| crystal | symmetry | case | functional | remark | result |
|---|---|---|---|---|---|
| Ti_Mo point defect in 1L Janus MoSSe (2H), free-standing | - | - | r2SCAN+rVV10 | - | most stable charge with Fermi level in mid gap -1 e |
| Cs adatom on free-standing monolayer 2H-WSe2 | - | - | dielectric-dependent range-separated hybrid r2SCAN | - | most stable charge with Fermi level in mid gap 1 e; highest stable charge 1 e; lowest stable charge 0.00 e |
| hydrogen adatom on a single layer of WSi2N4 in vacuum, with no substrate | - | - | dielectric-dependent range-separated hybrid r2SCAN | - | most stable charge with Fermi level in mid gap -1 e; highest stable charge 1 e; lowest stable charge -1 e |
| an adatom of Co on free-standing monolayer 1T-HfS2 | - | - | r2SCAN+rVV10 | - | most stable charge with Fermi level in mid gap 1 e |
| O on Te's site beside O on Te's site in the same plane in free-standing monolayer 2H-MoTe2 | - | - | r2SCAN+rVV10 | - | most stable charge with Fermi level in mid gap 0.00 e |
| Mg_S in free-standing monolayer 2H-WS2 | - | - | dielectric-dependent range-separated hybrid r2SCAN | - | most stable charge with Fermi level in mid gap 0.00 e; highest stable charge 1 e; lowest stable charge -1 e |
| Mo-site Nb next to a S-site P in an unsupported 2H-MoS2 monolayer | - | - | rev-vdW-DF2 | - | most stable charge with Fermi level in mid gap -1 e |
| nitrogen adatom on a single layer of GaS in vacuum, with no substrate | - | - | rev-vdW-DF2 | - | most stable charge with Fermi level in mid gap 0.00 e |
| Ga_Mo in free-standing monolayer 2H-MoSe2 | - | - | dielectric-dependent range-separated hybrid r2SCAN | - | most stable charge with Fermi level in mid gap 0.00 e; highest stable charge 1 e; lowest stable charge -2 e |
| adsorbed F adatom on a free-standing single puckered layer of GeSe | - | - | rev-vdW-DF2 | - | most stable charge with Fermi level in mid gap -1 e |
| Al7BN8 | Cm | C in an interstitial position, atomically ordered alloy, each species in equilibrium with its pure elemental phase | HSE06 hybrid DFT | a lower state may be missing; not checked against measurements | most stable charge with Fermi level in mid gap 1 e; formation energy with Fermi level at valence band top (charge +1) 1.49 eV |